[RPBE against the same mixture relaxed again] rhombohedral In3Se4 [R-3m], compare: mixture: RPBE reaction energy for formation from the competing phases = 19 meV per atom
[RPBE against the same mixture relaxed again] orthorhombic B4Ta2Zr [Immm], compare: mixture: RPBE reaction energy for formation from the competing phases = 22 meV per atom
[RPBE against the same mixture relaxed again] AlHf2N MAX phase, compare: mixture: RPBE reaction energy for formation from the competing phases = 9 meV per atom
[RPBE against the same mixture relaxed again] rhombohedral C5Hf4Ti [R-3m], compare: mixture: RPBE reaction energy for formation from the competing phases = 27 meV per atom